Computed values

According to DFT-HSE06, a Pd substitutional on Cu (PdCu) in tetragonal CuNbRh2 (P4/mmm) (substitution level 1/8) has a substitution energy E_sub of -0.5 eV.
At the DFT-PBEsol level, tetragonal Au2Zr (I4/mmm) shows a formation energy per atom of -0.6 eV per atom.
According to DFT-r2SCAN, Ta substituting for Ca in CaPtGe (P213) (1 in 8) (remark: doubtful: it includes the strain energy of another functional's geometry) has a substitution energy E_sub of 3.4 eV.
According to r²SCAN+SOC, a (110) slab of cubic TcV (Pm-3m) (film thickness 10.6 Å) has an E_surf of 3.2 J m⁻².
At the PET-OMat-S (machine-learned potential) level, tetragonal Fe4Mn (I4/mmm) shows a softest optical mode frequency at q = 0 (negative if unstable) of 166.6 cm⁻¹.
At the DFT-HSE06 level, a slab cut parallel to the (11-20) plane of Al3CuNi (film thickness ~8 Å) shows a N(E) within ~0.2 eV of EF of 0.352 states/eV per atom.
At the DFT-HSE06 level, a (110) slab of tetragonal GaLa2Pd (P4/mmm) (film thickness 12.9 Å) shows a calculated band-gap energy of 0.0 eV.
According to optB88-vdW, a (11-20) slab of hexagonal Ag2Ba (P6/mmm) (film thickness 7.2 Å) has a N(E) within ~0.2 eV of EF of 0.404 states/eV per atom.
At the DFT-HSE06 level, a (010) slab of monoclinic S2Sr (C2/c) (film thickness 11.2 Å) shows a conduction band minimum below the vacuum level of 2.5 eV.
At the DFT-PBEsol level, a slab cut parallel to the (111) plane of Al2CTi6 (slab thickness of about 14 Å, surface indexed in the ordered cell) shows a N(E) within ~0.2 eV of EF of 1.275 states/eV per atom, a spin polarisation near the Fermi level of 17.97 % and a maximum local spin moment of 0.297 μ_B.
According to DFT-r2SCAN, a neutral missing Pt atom (VPt) in tetragonal AuCu9Pt2 (P4/mmm) (calculated in a cell of 48 atoms) has an average outward relaxation of the first-neighbor shell around the defect of -0.054 Å and a max. displacement of host atoms of 0.070 Å.
At the PET-OMAD-S (machine-learned potential) level, orthorhombic Nb3Pd8Ta (Immm) shows a volume of 16 Å³/atom.